Q: What does HISS give for ZrNb2Si2C5 [R3m]?
A: The density of states within about 0.2 eV of the Fermi energy is 0.269 states/eV per atom.

Q: What does LDA give for TiGaSi [Cmcm] (-1.2% biaxial strain in the (001) plane)?
A: The density of states within about 0.2 eV of the Fermi energy is 0.499 states/eV per atom, the strain-induced change in total energy is 3.179 meV per atom and the average in-plane normal stress (+ tensile, − compressive) is -3.123 GPa.

Q: What does PBEsol give for potassium indium silicide (KInSi) [#187] (lattice parameters set to KGaSi values)?
A: The density of states within about 0.2 eV of the Fermi energy is 0.205 states/eV per atom and the avg. Fermi velocity v_F is 3.702 10⁵ m/s.

Q: What does HISS give for YGeS [#129]?
A: The density of states within about 0.2 eV of the Fermi energy is 0.241 states/eV per atom.

Q: What does r2SCAN give for SrCuSn intermetallic [#194]?
A: The density of states within about 0.2 eV of the Fermi energy is 0.805 states/eV per atom, the directionally averaged bare plasma frequency is 4.567 eV, the intraband plasma frequency ω_p (E ∥ ab) is 5.524 eV, the bare c-axis plasma frequency ω_p,c is 1.246 eV, the ρ × λ (directional average) is 15.12 10⁻¹⁶ Ω m² and the basal-plane resistivity scaling figure of merit (ρ_0λ) is 10.87 10⁻¹⁶ Ω m².

Q: What does rev-vdW-DF2 give for Ta2W5 intermetallic [#139]?
A: The density of states within about 0.2 eV of the Fermi energy is 0.431 states/eV per atom.

Q: What does r2SCAN give for TaIn [P213]?
A: The density of states within about 0.2 eV of the Fermi energy is 0.801 states/eV per atom.

Q: What does WC give for MgRuIn [Pmmm]?
A: The density of states within about 0.2 eV of the Fermi energy is 0.692 states/eV per atom and the avg. Fermi velocity v_F is 4.170 10⁵ m/s.

Task: estimate the rMS-RPBEl result for alpha-TiPd.
Answer: density of states within about 0.2 eV of the Fermi energy 1.053 states/eV per atom and avg. Fermi velocity v_F 3.141 10⁵ m/s

Q: What does WC give for ordered WNbSi1.5Ge0.5 [#6]?
A: The density of states within about 0.2 eV of the Fermi energy is 0.476 states/eV per atom.

Task: estimate the r2SCAN result for WC-type MoP.
Answer: density of states within about 0.2 eV of the Fermi energy 0.376 states/eV per atom, avg. Fermi velocity v_F 6.365 10⁵ m/s, directionally averaged bare plasma frequency 5.483 eV, intraband plasma frequency ω_p (E ∥ ab) 5.157 eV, bare c-axis plasma frequency ω_p,c 6.084 eV and ρ × λ (directional average) 11.51 10⁻¹⁶ Ω m²

Task: estimate the SCAN+rVV10 result for CoAu3 intermetallic [#123] (remark: not the ground state).
Answer: density of states within about 0.2 eV of the Fermi energy 0.333 states/eV per atom, avg. Fermi velocity v_F 8.066 10⁵ m/s, spin polarization near E_F -14.34 % and maximum site-projected spin moment 2.205 μB

Task: estimate the rSCAN result for In2AlNAs2 [#156] (lattice parameters set to In2AlNSb2 values).
Answer: density of states within about 0.2 eV of the Fermi energy 0.117 states/eV per atom

Q: What does vdW-DF-cx give for V2MoFe intermetallic [#216]?
A: The density of states within about 0.2 eV of the Fermi energy is 0.984 states/eV per atom, the avg. Fermi velocity v_F is 2.493 10⁵ m/s, the spin polarization near E_F is 34.74 % and the maximum site-projected spin moment is 0.813 μB.

Q: What does r2SCAN give for WRu3 intermetallic [#25]?
A: The density of states within about 0.2 eV of the Fermi energy is 0.826 states/eV per atom, the avg. Fermi velocity v_F is 4.628 10⁵ m/s, the directionally averaged bare plasma frequency is 6.575 eV, the ρ × λ (directional average) is 6.532 10⁻¹⁶ Ω m² and the structural energy difference relative to the P63/mmc form is 41.32 meV per atom.

Task: estimate the PBEsol result for Ta2Mo [C2/m] (remark: doubtful: it relaxed to a cell whose proportions differ from the given one's by over 8%).
Answer: density of states within about 0.2 eV of the Fermi energy 0.922 states/eV per atom, avg. Fermi velocity v_F 4.983 10⁵ m/s, directionally averaged bare plasma frequency 7.090 eV, intraband plasma frequency ω_p (E ∥ ab) 7.645 eV, bare c-axis plasma frequency ω_p,c 5.826 eV and ρ × λ (directional average) 6.441 10⁻¹⁶ Ω m²

Task: estimate the HSEsol result for TaRhIrAl intermetallic [#47].
Answer: density of states within about 0.2 eV of the Fermi energy 0.441 states/eV per atom and avg. Fermi velocity v_F 5.382 10⁵ m/s

Task: estimate the HSE06 result for TiIrGeSi [#65] (lattice parameters set to RuIrGeSi values).
Answer: density of states within about 0.2 eV of the Fermi energy 0.352 states/eV per atom

Q: What does LDA give for ordered Mn2Ga0.5Al0.5 [#65]?
A: The density of states within about 0.2 eV of the Fermi energy is 1.020 states/eV per atom.

Task: estimate the SG4 result for TaSiC2 [#31].
Answer: density of states within about 0.2 eV of the Fermi energy 0.366 states/eV per atom

Q: What does r2SCAN give for Zr2NbCN [#5]?
A: The density of states within about 0.2 eV of the Fermi energy is 0.345 states/eV per atom.

Task: estimate the r2SCAN+D3(BJ) result for Ti2SiPTe2 [#115] (lattice parameters set to Hf2SiPTe2 values).
Answer: density of states within about 0.2 eV of the Fermi energy 0.311 states/eV per atom

Task: estimate the HISS result for CoGaAl2 intermetallic [#63].
Answer: density of states within about 0.2 eV of the Fermi energy 0.198 states/eV per atom

Task: estimate the LDA result for SnSi4Ge2C [#6].
Answer: density of states within about 0.2 eV of the Fermi energy 0.116 states/eV per atom